First-principles data

1. wurtzite zinc oxide, substitutional copper impurity at the zinc site adjacent to a substitutional silicon impurity at the zinc site, charge +2, spin 1/2, about C1 symmetry, nucleus: Zn with 4 O at 1.96 to 2.00 Å, 3.18 Å from the atom with the most spin: HSE06 (remark: the isotropic part lacks core polarization) ⁶⁷Zn Fermi contact parameter a 1.72 MHz, ⁶⁷Zn dipolar hyperfine coupling T (A∥ = a_iso + 2T) 0.64 MHz